Within r2SCAN+rVV10, NaSc3Bi2Te2 in #166 is found to have an enthalpy of formation of -1.13 eV/atom.
Within optB86b-vdW, Ca2BrF2 in #129 is found to have an enthalpy of formation of -3.10 eV/atom.
Bi2Te in #164 was studied in r2SCAN, where its enthalpy of formation equals -0.15 eV/atom.
NbWO5(ClO2) in #1 was studied in r2SCAN+rVV10, where its enthalpy of formation equals -1.84 eV/atom.
Cd3Te2Br2 in #115 was studied in r2SCAN+rVV10, where its enthalpy of formation equals -0.69 eV/atom.
Ag2ZnSiO4 in #21 was studied in r2SCAN, where its enthalpy of formation equals -1.57 eV/atom.
Within r2SCAN, Hf3O in P63/mmc is found to have an enthalpy of formation of -1.32 eV/atom.
Within r2SCAN+D4, ScOCl in #59 is found to have an enthalpy of formation of -3.32 eV/atom. In the lab, it shows a formation enthalpy of -957.3 kJ/mol (298 K).
Ti3WC4 in #123 was studied in r2SCAN, where its enthalpy of formation equals -0.74 eV/atom.
NaAg2YCl6 in #148 was studied in r2SCAN+rVV10, where its enthalpy of formation equals -1.76 eV/atom.
Pd3SnH in #221 was studied in r2SCAN, where its enthalpy of formation equals -0.37 eV/atom.
K2CdTe2 in Immm was studied in r2SCAN+rVV10, where its enthalpy of formation equals -0.87 eV/atom.